DFT results

Within the study of a defect (r2SCAN, against HSE06's band edges), P_{i} in monoclinic Al7BN8 in Cm, monoclinic is found to have an E_form (mid-gap Fermi level, growth conditions favoring the defect) of 4.27 eV and a formation energy of the interstitial with the Fermi level at midgap, referenced to the pure element of 4.27 eV.
Within the study of a defect (r2SCAN+rVV10, against HSE06's band edges), Ge_{P} in cubic Mg3P2 is found to have an E_form (mid-gap Fermi level, growth conditions favoring the defect) of 1.45 eV.